First-principles data

| Compound | Method | d(ad–C), shortest, most stable site [Å] | Adatom z coordinate at its ground-state site, with the clean surface's topmost atom at z = 0 [Å] | Bader charge at the most stable site [e] | abs(ms) of the adatom from Hirshfeld partitioning, lowest-energy adsorption site [Bohr magnetons] |
|---|---|---|---|---|---|
| Ti₁ on 3% biaxially strained (tensile) graphene | r2SCAN+rVV10 | 2.33 | 1.79 | 1.01 | 2.40 |